tetragonal (P42/nmc) Hf0.5Zr0.5O2 with Sc on 6.25% of the cation sites, compensating vacancies on 1.56% of the O sites and uncompensated vacancies on 1.56% of the O sites, stress-free, one quasi-random Hf15Zr15Sc2O62 cell by r2SCAN+rVV10 (remark: not checked against measurements) -> bulk modulus K (VRH) 190 GPa, Hill average of the shear modulus, μH 64 GPa
polar orthorhombic ZrO2 (space group 29) with a cation-site Te fraction of 12.5%, fully relaxed, single Zr28Te4O64 SQS by DFT-r2SCAN (remark: not checked against measurements) -> bulk modulus K (VRH) 186 GPa, Hill average of the shear modulus, μH 96 GPa
La-doped polar orthorhombic (Pca2_1) Hf0.5Zr0.5O2 with La on 6.25% of cation sites, compensating vacancies on 1.56% and uncompensated vacancies on 3.12% of the O sites, fully relaxed, single Hf15Zr15La2O61 SQS by DFT-PBEsol (remark: not checked against measurements; the gap is narrow, which makes responses unsure) -> bulk modulus K (VRH) 193 GPa, Hill average of the shear modulus, μH 95 GPa
Hf0.5Zr0.5O2 in the polar orthorhombic Pca2_1 structure with La replacing 3.12% and Sc replacing 3.12% of the cations, charge-balanced by vacancies on 1.56% of the O sites, fully relaxed, single Hf15Zr15LaScO63 SQS by DFT (LDA) (remark: not checked against measurements) -> bulk modulus K (VRH) 219 GPa, Hill average of the shear modulus, μH 107 GPa
polar orthorhombic HfO2 (space group 29) with a cation-site Si fraction of 6.25%, fully relaxed, single Hf30Si2O64 SQS by DFT-r2SCAN (remark: not checked against measurements; uncertain, as one strain is very soft) -> bulk modulus K (VRH) 176 GPa, Hill average of the shear modulus, μH 82 GPa
polar orthorhombic (Pca21) HfO2 with La on 3.12% of the cation sites and Nb on 3.12% of the cation sites, stress-free, one quasi-random Hf30LaNbO64 cell by DFT-r2SCAN (remark: not checked against measurements) -> bulk modulus K (VRH) 210 GPa, Hill average of the shear modulus, μH 112 GPa
polar Pca2₁ HfO2 containing Pr on 6.25% of cation sites together with compensating O-site vacancies on 1.56% of O sites, fully relaxed, single Hf30Pr2O63 SQS by DFT-PBEsol (remark: not checked against measurements) -> bulk modulus K (VRH) 204 GPa, Hill average of the shear modulus, μH 101 GPa
polar Pca2₁ ZrO2 containing Be on 9.38% of cation sites together with compensating O-site vacancies on 4.69% of O sites, fully relaxed, single Zr29Be3O61 SQS by DFT (LDA) (remark: not checked against measurements; the polar phase is strongly distorted; a more distorted form of the stress-free polar phase is lower) -> bulk modulus K (VRH) 199 GPa, Hill average of the shear modulus, μH 83 GPa